Computed values

We ran binary-encounter-Bethe (BEB) theory on Hartree-Fock orbitals with an ωB97M-V threshold on gaseous AsH(tBu) (name: (tert-butyl)hydridoarsenic) (remark: not checked against measurements) and found that its maximum of the total ionization cross section σ_ion(E) for electron collisions is 15.0 Å² and its energy of the electron-impact ionisation cross-section maximum is 68 eV.

When gaseous PdI (name: palladium monoiodide) is calculated with binary-encounter-Bethe (BEB) theory on Hartree-Fock orbitals with an ωB97M-V threshold (remark: not checked against measurements; its ionization threshold is unsure; Hartree-Fock's electronic state may differ from DFT's), the maximum of the total ionization cross section σ_ion(E) for electron collisions is 11.4 Å² and the energy of the electron-impact ionisation cross-section maximum is 58 eV.

When gaseous RuCl(CO) (name: carbonylchlororuthenium) is calculated with binary-encounter-Bethe (BEB) theory on Hartree-Fock orbitals with an ωB97M-V threshold (remark: not checked against measurements; Hartree-Fock's electronic state may differ from DFT's; a ground state's spin is unsure), the maximum of the total ionization cross section σ_ion(E) for electron collisions is 10.9 Å² and the energy of the electron-impact ionisation cross-section maximum is 78 eV.

When gaseous Ti(NEtMe)3 (name: tris(ethylmethylamido)titanium) is calculated with binary-encounter-Bethe (BEB) theory on Hartree-Fock orbitals with an ωB97M-V threshold (remark: not checked against measurements; Hartree-Fock's electronic state may differ from DFT's), the maximum of the total ionization cross section σ_ion(E) for electron collisions is 34.7 Å² and the energy of the electron-impact ionisation cross-section maximum is 76 eV.

We ran binary-encounter-Bethe (BEB) theory on Hartree-Fock orbitals with an ωB97M-V threshold on gaseous Ca(allyl) (name: (allyl)calcium) (remark: not checked against measurements) and found that its maximum of the total ionization cross section σ_ion(E) for electron collisions is 12.7 Å² and its energy of the electron-impact ionisation cross-section maximum is 52 eV.

We ran binary-encounter-Bethe (BEB) theory on Hartree-Fock orbitals with an ωB97M-V threshold on gaseous RhMe(CO) (name: carbonyl(methyl)rhodium) (remark: not checked against measurements; Hartree-Fock's electronic state may differ from DFT's) and found that its maximum of the total ionization cross section σ_ion(E) for electron collisions is 11.9 Å² and its energy of the electron-impact ionisation cross-section maximum is 80 eV.

When gaseous Y(MeCp)2 (name: bis(methylcyclopentadienyl)yttrium) is calculated with binary-encounter-Bethe (BEB) theory on Hartree-Fock orbitals with an ωB97M-V threshold (remark: not checked against measurements; Hartree-Fock's electronic state may differ from DFT's), the maximum of the total ionization cross section σ_ion(E) for electron collisions is 31.8 Å² and the energy of the electron-impact ionisation cross-section maximum is 69 eV.

When gaseous Sn(NHMe)4 (name: tetrakis(methylamido)tin) is calculated with binary-encounter-Bethe (BEB) theory on Hartree-Fock orbitals with an ωB97M-V threshold (remark: not checked against measurements), the maximum of the total ionization cross section σ_ion(E) for electron collisions is 24.6 Å² and the energy of the electron-impact ionisation cross-section maximum is 74 eV.

We ran binary-encounter-Bethe (BEB) theory on Hartree-Fock orbitals with an ωB97M-V threshold on gaseous TaCl3(NMe2) (name: trichloro(dimethylamido)tantalum) (remark: not checked against measurements; Hartree-Fock's electronic state may differ from DFT's) and found that its maximum of the total ionization cross section σ_ion(E) for electron collisions is 20.5 Å² and its energy of the electron-impact ionisation cross-section maximum is 74 eV.

We ran binary-encounter-Bethe (BEB) theory on Hartree-Fock orbitals with an ωB97M-V threshold on gaseous Zn(NEt2)2 (name: bis(diethylamido)zinc) (remark: not checked against measurements) and found that its maximum of the total ionization cross section σ_ion(E) for electron collisions is 28.8 Å² and its energy of the electron-impact ionisation cross-section maximum is 77 eV.

We ran binary-encounter-Bethe (BEB) theory on Hartree-Fock orbitals with an ωB97M-V threshold on gaseous SiF3(NHtBu) (name: (tert-butylamino)trifluorosilane) (remark: not checked against measurements) and found that its maximum of the total ionization cross section σ_ion(E) for electron collisions is 16.5 Å² and its energy of the electron-impact ionisation cross-section maximum is 90 eV.

We ran binary-encounter-Bethe (BEB) theory on Hartree-Fock orbitals with an ωB97M-V threshold on gaseous Hf(MeCp)(NMe2) (name: (dimethylamido)(methylcyclopentadienyl)hafnium) (remark: not checked against measurements; Hartree-Fock's electronic state may differ from DFT's; a ground state's spin is unsure; spin-contaminated) and found that its maximum of the total ionization cross section σ_ion(E) for electron collisions is 27.1 Å² and its energy of the electron-impact ionisation cross-section maximum is 69 eV.

When gaseous FeOF (name: fluorooxoiron) is calculated with binary-encounter-Bethe (BEB) theory on Hartree-Fock orbitals with an ωB97M-V threshold (remark: not checked against measurements; its ionization threshold is unsure; Hartree-Fock's electronic state may differ from DFT's; a ground state's spin is unsure), the maximum of the total ionization cross section σ_ion(E) for electron collisions is 5.14 Å² and the energy of the electron-impact ionisation cross-section maximum is 118 eV.

We ran binary-encounter-Bethe (BEB) theory on Hartree-Fock orbitals with an ωB97M-V threshold on gaseous VCl3(NHMe) (name: trichloro(methylamido)vanadium) (remark: not checked against measurements; its ionization threshold is unsure; Hartree-Fock's electronic state may differ from DFT's) and found that its maximum of the total ionization cross section σ_ion(E) for electron collisions is 16.8 Å² and its energy of the electron-impact ionisation cross-section maximum is 75 eV.

We ran binary-encounter-Bethe (BEB) theory on Hartree-Fock orbitals with an ωB97M-V threshold on gaseous ZnS (name: zinc monosulfide) (remark: not checked against measurements) and found that its maximum of the total ionization cross section σ_ion(E) for electron collisions is 8.22 Å² and its energy of the electron-impact ionisation cross-section maximum is 54 eV.

We ran binary-encounter-Bethe (BEB) theory on Hartree-Fock orbitals with an ωB97M-V threshold on gaseous GeN (name: germanium mononitride) and found that its maximum of the total ionization cross section σ_ion(E) for electron collisions is 4.96 Å².

We ran binary-encounter-Bethe (BEB) theory on Hartree-Fock orbitals with an ωB97M-V threshold on gaseous AlMe(OH)2 (name: dihydroxo(methyl)aluminium) (remark: not checked against measurements) and found that its maximum of the total ionization cross section σ_ion(E) for electron collisions is 8.91 Å² and its energy of the electron-impact ionisation cross-section maximum is 82 eV.

We ran binary-encounter-Bethe (BEB) theory on Hartree-Fock orbitals with an ωB97M-V threshold on gaseous InMe(NEt2) (name: (diethylamido)(methyl)indium) (remark: not checked against measurements) and found that its maximum of the total ionization cross section σ_ion(E) for electron collisions is 20.3 Å² and its energy of the electron-impact ionisation cross-section maximum is 74 eV.

We ran binary-encounter-Bethe (BEB) theory on Hartree-Fock orbitals with an ωB97M-V threshold on gaseous SOCl (name: chlorooxosulfur) (remark: not checked against measurements) and found that its maximum of the total ionization cross section σ_ion(E) for electron collisions is 7.07 Å² and its energy of the electron-impact ionisation cross-section maximum is 80 eV.

We ran binary-encounter-Bethe (BEB) theory on Hartree-Fock orbitals with an ωB97M-V threshold on gaseous SnCl3(OH) (name: trichloro(hydroxo)tin) (remark: not checked against measurements) and found that its maximum of the total ionization cross section σ_ion(E) for electron collisions is 13.2 Å² and its energy of the electron-impact ionisation cross-section maximum is 75 eV.

When gaseous OsH3 (name: osmium trihydride) is calculated with binary-encounter-Bethe (BEB) theory on Hartree-Fock orbitals with an ωB97M-V threshold (remark: not checked against measurements; Hartree-Fock's electronic state may differ from DFT's), the maximum of the total ionization cross section σ_ion(E) for electron collisions is 7.82 Å² and the energy of the electron-impact ionisation cross-section maximum is 66 eV.

We ran binary-encounter-Bethe (BEB) theory on Hartree-Fock orbitals with an ωB97M-V threshold on gaseous IrMeF2 (name: difluoro(methyl)iridium) (remark: not checked against measurements; Hartree-Fock's electronic state may differ from DFT's) and found that its maximum of the total ionization cross section σ_ion(E) for electron collisions is 9.41 Å² and its energy of the electron-impact ionisation cross-section maximum is 95 eV.

We ran binary-encounter-Bethe (BEB) theory on Hartree-Fock orbitals with an ωB97M-V threshold on gaseous Fe(CO)3(NCMe) (name: (acetonitrile)tricarbonyliron) (remark: not checked against measurements; Hartree-Fock's electronic state may differ from DFT's) and found that its maximum of the total ionization cross section σ_ion(E) for electron collisions is 16.7 Å² and its energy of the electron-impact ionisation cross-section maximum is 96 eV.

We ran binary-encounter-Bethe (BEB) theory on Hartree-Fock orbitals with an ωB97M-V threshold on gaseous LuF (name: lutetium monofluoride) (remark: not checked against measurements; Hartree-Fock's electronic state may differ from DFT's) and found that its maximum of the total ionization cross section σ_ion(E) for electron collisions is 5.61 Å² and its energy of the electron-impact ionisation cross-section maximum is 71 eV.

We ran binary-encounter-Bethe (BEB) theory on Hartree-Fock orbitals with an ωB97M-V threshold on gaseous Hf(OiPr)2 (name: diisopropoxohafnium) (remark: not checked against measurements; Hartree-Fock's electronic state may differ from DFT's) and found that its maximum of the total ionization cross section σ_ion(E) for electron collisions is 23.4 Å² and its energy of the electron-impact ionisation cross-section maximum is 74 eV.

When gaseous Ti(OH)4 (name: tetrahydroxotitanium) is calculated with binary-encounter-Bethe (BEB) theory on Hartree-Fock orbitals with an ωB97M-V threshold (remark: not checked against measurements; Hartree-Fock's electronic state may differ from DFT's), the maximum of the total ionization cross section σ_ion(E) for electron collisions is 10.4 Å² and the energy of the electron-impact ionisation cross-section maximum is 96 eV.

We ran binary-encounter-Bethe (BEB) theory on Hartree-Fock orbitals with an ωB97M-V threshold on gaseous FeCpH (name: (cyclopentadienyl)hydridoiron) (remark: not checked against measurements; Hartree-Fock's electronic state may differ from DFT's) and found that its maximum of the total ionization cross section σ_ion(E) for electron collisions is 14.1 Å² and its energy of the electron-impact ionisation cross-section maximum is 75 eV.

When gaseous ZnEt(nPr) (name: ethyl(propyl)zinc) is calculated with binary-encounter-Bethe (BEB) theory on Hartree-Fock orbitals with an ωB97M-V threshold (remark: not checked against measurements), the maximum of the total ionization cross section σ_ion(E) for electron collisions is 16.8 Å² and the energy of the electron-impact ionisation cross-section maximum is 76 eV.

When gaseous C2H5Cl (name: chloroethane) is calculated with binary-encounter-Bethe (BEB) theory on Hartree-Fock orbitals with an ωB97M-V threshold, the maximum of the total ionization cross section σ_ion(E) for electron collisions is 8.83 Å².

We ran binary-encounter-Bethe (BEB) theory on Hartree-Fock orbitals with an ωB97M-V threshold on gaseous WO2Cl (name: chlorodioxotungsten) (remark: not checked against measurements; Hartree-Fock's electronic state may differ from DFT's) and found that its maximum of the total ionization cross section σ_ion(E) for electron collisions is 9.06 Å² and its energy of the electron-impact ionisation cross-section maximum is 87 eV.

We ran binary-encounter-Bethe (BEB) theory on Hartree-Fock orbitals with an ωB97M-V threshold on gaseous MgH(OH) (name: hydrido(hydroxo)magnesium) (remark: not checked against measurements) and found that its maximum of the total ionization cross section σ_ion(E) for electron collisions is 5.01 Å² and its energy of the electron-impact ionisation cross-section maximum is 66 eV.

We ran binary-encounter-Bethe (BEB) theory on Hartree-Fock orbitals with an ωB97M-V threshold on gaseous AlCl2(NHMe) (name: dichloro(methylamido)aluminium) (remark: not checked against measurements) and found that its maximum of the total ionization cross section σ_ion(E) for electron collisions is 13.6 Å² and its energy of the electron-impact ionisation cross-section maximum is 72 eV.